When NbMo$_{2}$ (Cmcm, no. 63) is calculated with HSE06, the lowest optical phonon at the zone centre (negative if imaginary) is 142.6 cm⁻¹. When Ge$_{5}$C$_{3}$ (R3m, no. 160) (constrained to the Si$_{5}$C$_{3}$ lattice) is calculated with HSE06, the density of states within about 0.2 eV of the Fermi level is 0.160 states/eV per atom. When AlB3As4 (R3m) (at 10 GPa) is calculated with r²SCAN, the lattice constant a is 3.428 Å, the lattice constant c is 34.59 Å, the density is 5.083 g/cm³, the mean distance to the nearest neighbour is 2.066 Å, the shortest distance from As to its first shell of neighbours is 2.026 Å and the longest distance from As to its first shell of neighbours is 2.266 Å. We ran PBEsol on SrMn2Sb2 (P-3m1) (remark: not the ground state; without LO-TO splitting) and found that its highest zone-center phonon frequency is 241 cm-1. We ran HSE06 on Mg4TaNbN6 (C2) and found that its density is 5.163 g/cm³, its mean distance to the nearest neighbour is 2.002 Å, its lattice constant a is 9.462 Å, its lattice constant b is 6.147 Å, its lattice constant c is 5.678 Å and its β of the conventional cell is 117.6 °. We ran PET-MAD-S 1.6 (machine-learned potential) on K$_{4}$Be$_{4}$AsP$_{3}$ (Imm2, no. 44) (remark: without LO-TO splitting) and found that its highest zone-center phonon frequency is 628 cm-1. When ordered Sn$_{0.5}$Si$_{0.125}$Ge$_{0.375}$ (Cm, no. 8) (under uniaxial strain of +0.5% in the [001] direction) is calculated with r²SCAN+rVV10, the energy relative to the unstrained cell is 0.222 meV/atom and the uniaxial stress, positive in tension is 0.509 GPa. We ran LDA on RbScGeCl6 (P312) and found that its formation energy is -1.85 eV/atom. We ran r²SCAN on AgCoP (F-43m) and found that its lowest optical phonon at the zone centre (negative if imaginary) is 160.4 cm⁻¹. We ran HSE06 on RbNa$_{2}$CuO$_{2}$ (I4/mmm, no. 139) (constrained to the CsNa$_{2}$CuO$_{2}$ lattice) and found that its theoretical smallest direct gap is 3.704 eV. When Y$_{4}$S$_{2}$TeSeH$_{4}$ (C2/m, no. 12) is calculated with PET-OMAD-S (machine-learned potential), the volume is 16.0 Å³/atom. We ran PBEsol+DMFT on Fe2CoPtNi2 (P4mm) (-2.4% biaxial strain in the (110) plane) and found that its largest lasting moment of a d shell in the paramagnet is 2.454 μB and its largest instantaneous moment of a d shell is 2.718 μB.